Computed values

adsorbate-free GaP(001)-2×4 with mixed dimers, reaction H2S(g) → SH* + H* (dissociative adsorption; SH goes to the Ga atom and H to the P atom) at the two atoms of one dimer (bare Ga and bare P), 2.36 nm² cell by r2SCAN+rVV10 -> Δμ⊥ per cell (TS minus unreacted surface, positive toward vacuum) 0.02 e Å, outward dipole moment change of the cell, from the pre-step surface to the adsorbed products -0.26 e Å
wurtzite AlN (space group P63mc), Ti on Al's site, charge -1, spin 1, about C3v symmetry, nucleus: Ti with 4 N at 2.07 to 2.22 Å, part of the defect and with the most spin by DD-PBE0 on HSE06 geometries -> Voronoi spin population of the atom 1.590 electrons
alpha-Al2O3 (space group R-3c), Mn at an interstitial site (Mn_i), charge +3, 2 unpaired electrons, no free-carrier scattering, 1e20 defects/cm³ by r2SCAN + T-matrix and Boltzmann transport (remark: this method missed its lab check on dopants that give free carriers; the defect's scattering is probably a little low; leaves out scattering by the defect's spin or reorientation) -> ⟨τph-def⁻¹⟩ at 2 THz (IFC perturbation only) 2.1 ns⁻¹, ⟨τph-def⁻¹⟩ at 3 THz (IFC perturbation only) 11 ns⁻¹, ⟨τph-def⁻¹⟩ at 4 THz (IFC perturbation only) 36 ns⁻¹, ⟨τph-def⁻¹⟩ at 6 THz (IFC perturbation only) 210 ns⁻¹, ⟨τph-def⁻¹⟩ at 8 THz (IFC perturbation only) 230 ns⁻¹, ⟨τph-def⁻¹⟩ at 12 THz (IFC perturbation only) 240 ns⁻¹
amorphous Ga-Zn-O with Ga:Zn = 2:1, O atom (bonded to 2 Ga and 1 Zn; 3.60 Å from the defect) at interstitial H (charge -1; as a hydroxyl; nearest metals Ga at 2.4 Å, Zn at 2.4 Å, Zn at 2.5 Å, Ga at 3.0 Å and Ga at 3.4 Å) by r2SCAN meta-GGA (remark: such values missed their lab check; a learned potential made the glass; metals trap two of the electrons; includes a lasting rearrangement of the glass; the sign means little, as η is near 1) -> ¹⁷O quadrupolar coupling constant C_Q -4.50 MHz, quadrupolar asymmetry 0.96
hydroxylated monoclinic ZrO2(-111) surface (4.5 bridging OH/nm²), F atom (bonded to Hf; one of 2 alike) of intact adsorbed HfF4, coverage 0.75 per nm² by r2SCAN ΔSCF on r2SCAN+rVV10 geometries (remark: its lab check passed, but had no case like this; a bond of the surface opens) -> F 1s core-level binding energy (CLBE, from the surface's pre-adsorption vacuum level, aligned to one measured peak) 689.57 eV
monoclinic HfO2 (space group P2_1/c), defect pair of a C atom occupying an O lattice site and a vacant O site (C_O–Va_O), on the O site with 3 Hf neighbours at a mean 2.08 Å and the O site with 3 Hf neighbours at a mean 2.08 Å, net spin 1 μB at charge +3 and 0 μB at charge +2, in a metastable form at charge +2 by HSE06 + one-dimensional multiphonon theory (remark: it has rearranged away from the named sites; one charge is never the lowest (negative U); other routes probably dominate; depends on where the coupling is taken; such values missed their lab check badly, and real capture can be far faster) -> electron-capture cross section of the +3 charge state at 300 K, direct multiphonon process 7.9e-22 cm², electron-capture cross section of the +3 charge state at 150 K, direct multiphonon process 1.3e-22 cm², electron-capture cross section of the +3 charge state at 450 K, direct multiphonon process 6.8e-21 cm², direct multiphonon rate coefficient for electron capture at T = 300 K into the defect with initial charge q = +3 7.4e-15 cm³/s, local Arrhenius activation energy of the electron-capture cross-section σn at about 300 K, trap charge +3 before capture 0.11 eV
Al3Ni2 (space group P-3m1), isolated [2-1-10] nanowire with a diameter of 0.66 nm, made, 10 atoms per repeat, as Al6Ni4, 300 K, current along the wire, by projection on atomic spheres by r2SCAN meta-GGA -> G_undercoordinated/G_total (ballistic) 98.0 %
ClF3 adsorbed on hydroxylated bixbyite In2O3(111), with 3.4 bridging OH per nm², coverage 0.56 per nm², reacted: split into OFCl (with O from the surface, unbound) and 2 × F (on In), 2 Cl-F bonds opened by rev-vdW-DF2//r2SCAN+rVV10 (remark: not checked against measurements; other products may be lower) -> reactive adsorption energy from the gas (negative if exothermic) -2.59 eV
Ti2N (space group P4_2/mnm), diffusion of interstitial Ar, in the slowest direction, within the (001) plane by PBEsol + harmonic transition-state theory on rescaled r2SCAN geometries and vibrations (remark: not checked against measurements; one saddle of the network is mostly a move of host atoms, with an assumed prefactor; in at least one functional the barrier is too small to resolve; rough, as the barrier is comparable to kT) -> log10 of the diffusion coefficient in m²/s at 100 °C -42.5, log10 of the diffusion coefficient in m²/s at 400 °C -26.5, log10 of the diffusion coefficient in m²/s at 800 °C -19.1, activation energy for diffusion from the Arrhenius slope at 400 °C 2.66 eV, log10 D0 (D0 in m²/s, T = 400 °C) -6.6
product complex of the gas-phase ligand exchange SiF4 + Al(N(CH3)2)3 → SiF3N(CH3)2 + Al(N(CH3)2)2F, singlet by ωB97X-D3(BJ) -> r(Si–F) of the scissile bond 3.62 angstrom, Mayer bond index of the Si-F bond that the reaction cleaves 0.00, r(Al–N) of the scissile bond 1.95 angstrom, Mayer bond index of the Al-N bond that the reaction cleaves 0.63, r_Si–N (bond formed during the reaction) 1.85 angstrom, Mayer bond order of the Si–N bond formed in the reaction 0.82
freestanding (0001)-oriented film of wurtzite AlN (P63mc, 7 cation layers thick), 2×2 cell, with 3 × (OH⁻ added on the positive face and H⁺ added on the negative face), doped with 1 In for Al per 33 Å² cell, dopants in the outermost cation layer at the polarization's positive face by one-shot HSE06 on r2SCAN+rVV10 orbitals and geometries (remark: the same calculation in r2SCAN+rVV10 missed its lab check) -> segregation energy of In from the film's middle, negative if favorable -1.220 eV per In
amorphous In-Ga-Zn oxide (In:Ga:Zn = 1:3:2), O vacancy holding one H (charge 0; with one electron trapped on metals) by HSE06 on r2SCAN geometries (remark: not checked against measurements; a learned potential made the glass; such forms are almost never the stable ones; some sites may ionize in a larger cell; some sites have a separate and much higher structure than the next lower charge's) -> standard deviation of the full EPR spectrum due to In, Ga and H hyperfine coupling, averaged over 23 sites 178.9 mT, total In, Ga and H hyperfine broadening of the ESR signal (1σ), lowest of 23 sites 26.9 mT, square root of the second central moment of the full In, Ga and H EPR hyperfine pattern, maximum over 23 sites 693.7 mT, 1σ scatter over 23 sites in the square root of the second central moment of the full ESR spectrum from In, Ga and H hyperfine splittings 166.7 mT
C96H54 model of a-C:H at 36 at% H, reaction C=C + HCl → C(Cl)-CH of one molecule with one C=C bond, at one 1.32 Å bond picked as typical, with the attacked C bonded to 3 C, and the double bond's other C to 3 C at angles of 116° and 126° to the bond by PBE0-D3(BJ) on r2SCAN+rVV10 geometries (remark: the same calculation in r2SCAN+rVV10 missed its lab check on reaction energies; the glass is a bond-switching model) -> overall reaction energy from the free gas molecule and guest-free glass to the product (negative if downhill) 1.54 eV
O vacancy near the interface of SiO2 on strain-relaxed Si0.25Ge0.75(001), 0.1 Å into the Si0.25Ge0.75 from interface 1, total charge 0, reaction: Si-Si + HF → Si-F + H-Si by r2SCAN meta-GGA (remark: one path at one site in one model; an end point may not be fully relaxed; the path dips below its start; not checked against measurements) -> initial-state energy, EIS, with the lone neutral site and HF in the gas phase as the energy zero -0.17 eV
fluorinated anatase TiO2(001), with 4.7 terminal F per nm², recoil ejection of TiF from the surface, kick along the outward normal to the group TiF as a whole, which has 4 Ti-O bonds to the surface and whose Ti lies 1.45 Å below the highest atom, 1.28 nm² cell at 0 K, one trajectory after a recoil of 15.42 eV, the departing fragment being the kicked atoms with any ligands that hung on them, less any that have broken away by r2SCAN molecular dynamics -> height gained by the departing fragment at t = 94.18 fs 3.53 angstrom, height gained by the departing fragment at t = 111.55 fs 4.02 angstrom, height gained by the departing fragment at t = 131.7 fs 4.53 angstrom
amorphous Si2N2O surface with 1.7 NH2/nm², 3.4 OH/nm² and 3.4 NH/nm², etch step (*NH)2(*O)Si(OH) + HF(g) + HF(g) → (*NH)2SiF(OH) + *OH + HF(g) (HF breaking the Si-O back bond, with a second HF as the proton's relay), at the Si that starts bonded to O at 1.62, O at 1.66, N at 1.70 and N at 1.73 Å, whose 1.66 Å bond breaks, 1.18 nm² cell by RPBE//r2SCAN+rVV10 (remark: not checked against measurements; one patch of a glass that a learned potential made; one site of one small amorphous model; the surface is metastable, as it has a lower form) -> co-adsorption energy of the two reactant molecules (negative if bound) -1.13 eV, reaction energy ΔE at the most favourable site found (isolated reactants to isolated products) -0.58 eV
a-In-Sb-O (In:Sb = 5:1) containing an H_i defect by DD-PBE0 (remark: a learned potential made the glass; not checked against measurements; in r2SCAN it would probably ionise first at some sites) -> std. dev. of the lowest single-hop energy barrier over sites, H migration among metal sites, charge state -1 0.13 eV
amorphous InGaZnO4 with a low mass density of 5.24 g cm⁻³, O atom (bonded to 1 In, 1 Ga and 1 Zn; 2.97 Å from the defect) at an O vacancy holding two H (charge 0; as two H on metals; the missing O was bonded to 1 In, 1 Ga and 1 Zn; nearest metals Ga at 1.7 Å, Zn at 2.0 Å, In at 2.6 Å, Zn at 3.0 Å and In at 3.6 Å) by r2SCAN meta-GGA (remark: not checked against measurements; a learned potential made the glass; includes a lasting rearrangement of the glass; with the core hole its sign may differ) -> initial-state oxygen 1s core-electron binding energy minus its mean value in the film without defects -0.07 eV, initial-state oxygen 1s core-electron binding energy minus that of the same atom without the defect 0.09 eV
SiH3N(CH3)2/TaSi2(10-12) (Si termination, CH3 precoverage 7.9 nm⁻²), 1.53 nm² cell by RPBE//rev-vdW-DF2 (remark: the same calculation in rev-vdW-DF2 missed its lab check on clean surfaces; the surface itself rearranges; an adsorbed state may be short-lived; it may split as it lands; the layer has a lower arrangement that the search missed; it binds differently on the clean surface) -> E_ads − E_ads(clean surface), positive if weaker 0.69 eV
bare (110) surface of RuAl, ordered monolayer of the thiol C11H25NS (R-SH → RS* + ½ H2, R = 11-aminoundecyl), 3.19 molecules per nm², 2 per cell by optB88-vdW on rev-vdW-DF2 geometries (remark: not checked against measurements; r2SCAN+rVV10's magnetism here may be an artefact; noisy by about 0.05 eV) -> work function of the bare surface 4.92 eV
amorphous In-Zn-O with In:Zn = 5:1, Zn atom (bonded to 4 O; 3.56 Å from the defect) at an O vacancy holding one H (charge +1; as H on metal; the missing O was bonded to 4 In; nearest metals In at 2.0 Å, In at 2.4 Å, In at 2.4 Å, In at 2.9 Å and In at 3.4 Å) by HSE06 on r2SCAN geometries (remark: such values missed their lab check; a learned potential made the glass) -> nuclear quadrupole coupling constant C_Q of ⁶⁷Zn 12.0 MHz
AlP (space group F-43m), in shear on (111) along [-1-12], other stresses relaxed by RPBE -> true shear stress τ at γ = 21% 9.78 GPa, true shear stress τ at γ = 24.5% 11.4 GPa
amorphous multicomponent oxide with In, Ga and Zn cations in a mole ratio of 10:1:1, O atom (neighbours Ga at 1.84 Å (which has 4 O), In at 2.02 Å (6 O), In at 2.10 Å (6 O); 2.98 Å from the defect) at an O vacancy (charge 0; the missing O was bonded to 2 Ga and 1 Zn; nearest metals Ga at 1.5 Å, Ga at 1.7 Å, Zn at 2.1 Å, Ga at 3.2 Å and In at 3.5 Å), 1 eV broadening, energy scale calibrated to ZnO's measured peak by r2SCAN with a full core hole (remark: such values missed their lab check; a learned potential made the glass; it may ionize in a larger cell) -> photon energy at which the O K-edge absorption cross section first reaches 0.25 Mb 532.07 eV, O K-edge XAS intensity-weighted average energy (IWAE, 528–548 eV) 538.84 eV, 1st peak energy in O K-XANES (of 2 peaks) 533.5 eV, position of the 2nd of 2 oxygen K-edge absorption peaks 538.1 eV
amorphous multicomponent oxide with In, Ga and Zn cations in a mole ratio of 4:1:1, H atom (neighbours In at 1.72 Å (which has 5 O); nearest O at 2.35 and 2.82 Å) at an O vacancy with one H 3.2 Å away (charge -1; as H on metal; the missing O was bonded to 2 In, 1 Ga and 1 Zn; the metals nearest to the vacant site are Ga at 1.5 Å, In at 1.9 Å, In at 2.1 Å, Ga at 3.7 Å and In at 3.8 Å) by LAK on r2SCAN geometries (remark: such values missed their lab check, which had only other elements; a learned potential made the glass; it may ionize in a larger cell; metals trap two of the electrons, and in HSE06 such forms are almost never as stable as charge +1; includes a lasting rearrangement of the glass) -> ²H C_Q 0.069 MHz, quadrupolar asymmetry 0.02
ZrSiO4 (space group I4_1/amd), Ru atom occupying a Zr lattice site (Ru_Zr) by r2SCAN with HSE06 band edges (remark: less sure for a partly filled d or f shell; an unsure finite-size correction; the carriers may be the host's own; a charge may not be stable; the host's gap may be too narrow) -> charge-state transition level (4-/2-) referenced to the VBM 5.78 eV, charge-state transition level (4-/2-) under the CBM 0.67 eV
GaAs:Zr (F-43m, [Zr] = 1.4×10²¹ cm⁻³, 6.25% of the Ga sublattice), periodic array of neutral dopants, at the undoped r2SCAN lattice, no spin-orbit coupling by HSE06 on r2SCAN geometries (remark: not checked against measurements) -> mean energy of the lowest Zr d resonance in the minority spin channel of the conduction band relative to the VBM 2.20 eV, bottom of the lowest-lying minority-spin zirconium d band in the conduction band above the valence-band edge 2.14 eV, top of the lowest zirconium d level, minority spin, in the conduction band, above the valence band edge 2.25 eV, occupancy of the lowest-energy minority-spin Zr d-like state in the CB 0.0 %, Zr-projected weight of the lowest spin-minority Zr d state in the conduction band 43 %
Mo(CO)6(ads) on clean Al(111), coverage 0.91 per nm², intact by vdW-DF2 (remark: the same calculation in r2SCAN+rVV10 missed its lab check; at best metastable, as a reacted form is lower in r2SCAN+rVV10) -> adsorption energy (negative if bound) -0.37 eV
amorphous SiO2 with 4.1 OH per nm², band of the C-C stretch of CH3 bonded to C (mixed with the rock of CH3 bonded to C; the higher in wavenumber of 2 such; 2 modes per cell) at the reacting site after the step O-H* + O-Hf(NEtMe)3* → (O)2Hf(NEtMe)2* + HNEtMe (earlier: Hf(NEtMe)4 binds at O-H and loses NEtMe as HNEtMe), 1.5 nm² cell by GGA-PBEsol (remark: such values missed their lab check in r2SCAN+rVV10; one small patch, and a learned potential made the glass; the product may have lower forms) -> harmonic vibrational frequency (intensity-weighted average) 1048 cm⁻¹
gas-phase ligand-exchange TS for Pt(CH2CHCH2)2 + GeH4 → PtH(CH2CHCH2) + GeH3CH2CHCH2, singlet path, step 2 of 2 by ωB97X-D3(BJ) -> r(Pt–C) of the scissile bond 2.21 angstrom, Mayer bond index of the Pt-C bond that the reaction cleaves 1.00, r(Ge–H) of the scissile bond 2.99 angstrom, Mayer bond index of the Ge-H bond that the reaction cleaves 0.03, r_Pt–H (bond formed during the reaction) 1.60 angstrom, Mayer bond order of the Pt–H bond formed in the reaction 0.85
zincblende GaAs (space group F-43m), Pt at an interstitial site (Pt_i), in its lowest form at each charge by r2SCAN meta-GGA -> minimum eigenvalue of the elastic dipole tensor P(q = +1), electron chemical potential at the VBM (positive for a defect that expands the host) 7.4 eV, intermediate principal double-force moment of the defect (elastic dipole, positive = expansive), charge +1, Fermi level at the top of the valence band 8.8 eV, largest elastic dipole eigenvalue at charge +1, Fermi energy at the valence-band maximum (positive if the lattice expands) 12.2 eV
Si2CN4 (space group Aea2), Er on C's site by HSE06 hybrid DFT (remark: the carriers may be the host's own; not checked against measurements) -> zero-phonon transition energy for electron capture by the q = 0 defect 3.24 eV, relaxation energy for electron capture in charge state 0 1.43 eV, emission peak energy for radiative electron capture in charge state 0 1.81 eV, emission bandwidth at 300 K for electron capture by a center of charge 0 0.76 eV
SiH3CH3* dissociation to SiH2CH3* + H* on the (110) face of Si-terminated Mo3Si carrying 3.7 N(CH3)2 per nm², 1.35 nm² cell by harmonic transition-state theory on optB88-vdW//rev-vdW-DF2 (remark: the same calculation in rev-vdW-DF2 missed its lab check on clean surfaces' barriers; the layer rearranges into a higher form than its reference, and a lower one may exist; the search may have missed a lower arrangement of the layer) -> base-10 logarithm of the forward reaction rate constant in s⁻¹ at 200 °C 9.4, base-10 logarithm of the forward reaction rate constant in s⁻¹ at 300 °C 10.1, base-10 logarithm of the forward reaction rate constant in s⁻¹ at 400 °C 10.6, log10 of the reverse reaction rate per site in s⁻¹ at unit coverages and 300 °C 10.9, log10 of the reactive sticking coefficient at 300 °C, neglecting site blocking by the layer 0.0